1. 4H-SiC (P63mc), Mg on Si's site next to Si on C's site, on the quasi-cubic site of C and the quasi-cubic site of Si, net spin 0 μB at charge 0 and 1 μB at charge -1: DD-r²SCAN mass-weighted atomic displacement between the relaxed 0 and -1 charge states 1.18 amu^½ Å, ΔR_max between charge states 0 and -1 0.15 angstrom
2. tetragonal SrTiO3 (I4/mcm), Ru on Ti's site, net spin 2 μB at charge 0 and 1 μB at charge -1: HISS (remark: depends on the cell's size; may include a distortion of the host itself) mass-weighted atomic displacement between the relaxed 0 and -1 charge states 2.10 amu^½ Å, ΔR_max between charge states 0 and -1 0.11 angstrom
3. β-Ga2O3 (C2/m), N on O's site next to a vacancy of Ga, on the Ga site with 4 O neighbours at a mean 1.84 Å and the O site with 3 Ga neighbours at a mean 1.91 Å, net spin 1 μB at charge +3 and 0 μB at charge +2, in a metastable form at charge +2: HSE (remark: one charge is never the lowest (negative U); the same atoms are lower as another defect; it has rearranged away from the named sites) mass-weighted atomic displacement between the relaxed +3 and +2 charge states 2.73 amu^½ Å, ΔR_max between charge states +3 and +2 0.19 angstrom
4. interstitial H near the interfaces of the Hf0.5Zr0.5O2/SiO2 stack on Si(001), depth 0.7 Å in the amorphous SiO2, from interface 2 (the first interface between SiO2 and Hf0.5Zr0.5O2), 1 O neighbours in charge state +1, 1 Hf in charge state -1: HSE (remark: one site in one model; one charge is only metastable; the H stays a proton, with its electrons on the stack's own atoms; this method missed its lab check; includes rebonding) ΔQ between the relaxed geometries of charge states +1 and 0 10.7 amu^½ Å
5. diamond cubic Si (Fd-3m), Au on Si's site next to interstitial O, net spin 1 μB at charge 0 and 0 μB at charge -1: HISS mass-weighted atomic displacement between the relaxed 0 and -1 charge states 1.76 amu^½ Å, ΔR_max between charge states 0 and -1 0.09 angstrom
6. monoclinic hafnia, complex formed by a Si-for-Hf substitution and a W-for-Hf substitution, total magnetic moment 0 μB for q = +2 and 1 μB for q = +1: DD-r²SCAN mass-weighted atomic displacement between the relaxed +2 and +1 charge states 1.58 amu^½ Å, ΔR_max between charge states +2 and +1 0.11 angstrom
7. diamond (carbon), substitutional O impurity, total magnetic moment 1 μB for q = +1 and 0 μB for q = 0: HSE (remark: the spin is unsure; may be a broken-symmetry spin state) mass-weighted atomic displacement between the relaxed +1 and 0 charge states 1.57 amu^½ Å, ΔR_max between charge states +1 and 0 0.29 angstrom
8. monoclinic zirconium dioxide (P2_1/c), Be-for-Zr substitution, net spin moment: 0 μB for charge 0, 1 μB for charge -1, metastable defect configuration for charge 0: DD-r²SCAN (remark: it has rearranged away from the named sites; the same atoms are lower as another defect; one charge is never the lowest (negative U)) mass-weighted atomic displacement between the relaxed 0 and -1 charge states 4.14 amu^½ Å, ΔR_max between charge states 0 and -1 0.52 angstrom
9. zircon-type hafnium orthosilicate, Fe-for-Hf substitution, total magnetic moment 5 μB for q = -1 and 4 μB for q = -2: DD-r²SCAN mass-weighted atomic displacement between the relaxed -1 and -2 charge states 1.58 amu^½ Å, ΔR_max between charge states -1 and -2 0.09 angstrom
10. rutile TiO2 (P42/mnm), Rh on Ti's site, net spin 1 μB at charge 0 and 0 μB at charge -1: DD-r²SCAN (remark: depends on the cell's size) mass-weighted atomic displacement between the relaxed 0 and -1 charge states 1.60 amu^½ Å, ΔR_max between charge states 0 and -1 0.06 angstrom
11. cubic indium(III) oxide, Na-for-In substitution, on In bonded to 6 O at 2.18 Å on average, magnetization 1 μB per cell at charge -1 and 0 μB per cell at charge -2: DD-r²SCAN (remark: one charge is never the lowest (negative U)) mass-weighted atomic displacement between the relaxed -1 and -2 charge states 3.20 amu^½ Å, ΔR_max between charge states -1 and -2 0.17 angstrom
12. alpha-aluminum oxide, F-for-O substitution, total magnetic moment 1 μB for q = 0 and 0 μB for q = -1: HSE (remark: one charge is never the lowest (negative U); it has rearranged away from the named sites) mass-weighted atomic displacement between the relaxed 0 and -1 charge states 5.65 amu^½ Å, ΔR_max between charge states 0 and -1 0.93 angstrom